At the r2SCAN meta-GGA level, neutral interstitial Ga in Zr<sub>4</sub>PtGa<sub>3</sub> (space group Pmm2) (periodic cell with 32 atoms) shows a DOS within ~0.4 eV of E<sub>F</sub> of 0.604 states/eV per atom.
According to BEEF-vdW, neutral Au on the Zn site in Y<sub>4</sub>Au<sub>3</sub>Zn (space group P4/mmm) (periodic cell with 32 atoms) has a DOS within ~0.4 eV of E<sub>F</sub> of 0.782 states/eV per atom.
At the GGA-PBEsol level, NbVAu10 (space group C2/m) (remark: not the ground state) shows a DOS within ~0.4 eV of E<sub>F</sub> of 0.741 states/eV per atom, a spin polarization P close to the Fermi level of 18.11 %, a Hill shear modulus of 35.24 GPa, a Young's modulus E in the Hill approximation of 98.96 GPa, an ω<sub>max</sub>(Γ) of the simulation cell of 188.0 1/cm and a maximum atom-resolved spin moment of 2.293 Bohr magnetons.
At the r2SCAN+SOC level, a substitutional Hf impurity at the Y site in MgYAg<sub>6</sub> (space group C2/m) (1 of 4 replaced) shows a DOS within ~0.4 eV of E<sub>F</sub> of 0.350 states/eV per atom.
According to r2SCAN meta-GGA, the neutral Si vacancy in Pt<sub>2</sub>GaSi (space group P2<sub>1</sub>/m) (periodic cell with 32 atoms) has a DOS within ~0.4 eV of E<sub>F</sub> of 0.289 states/eV per atom.
According to HSE06 hybrid DFT, CaLa<sub>2</sub>Zn (space group Immm) has a DOS within ~0.4 eV of E<sub>F</sub> of 0.764 states/eV per atom.
At the r2SCAN+D3(BJ) level, a neutral F interstitial in LaIrSbO6 (space group P312) (27-atom cell) shows a DOS within ~0.4 eV of E<sub>F</sub> of 0.276 states/eV per atom, a spin polarization P close to the Fermi level of -66.81 %, a total magnetization of the cell of 4 Bohr magnetons and a maximum atom-resolved spin moment of 0.686 Bohr magnetons.
According to HSE06 hybrid DFT, Fe<sub>3</sub>Al<sub>4</sub> (space group C2/m) has a DOS within ~0.4 eV of E<sub>F</sub> of 0.214 states/eV per atom, a spin polarization P close to the Fermi level of -17.52 % and a maximum atom-resolved spin moment of 2.713 Bohr magnetons.
At the rVV10 level, Pt2Te3 (space group C2/m) shows a DOS within ~0.4 eV of E<sub>F</sub> of 0.382 states/eV per atom.
At the HSE06 hybrid DFT level, Ti5Nb2Au (space group I4/mmm) shows a DOS within ~0.4 eV of E<sub>F</sub> of 0.994 states/eV per atom.
At the GGA-PBEsol level, a substitutional Sc impurity at the Y site in YRhSb (space group F-43m) (1 of 8 replaced) shows a DOS within ~0.4 eV of E<sub>F</sub> of 0.897 states/eV per atom.
According to SOGGA, the neutral Ni vacancy in Mg<sub>2</sub>NiAu<sub>4</sub> (space group I4/mmm) (periodic cell with 28 atoms) has a DOS within ~0.4 eV of E<sub>F</sub> of 0.355 states/eV per atom.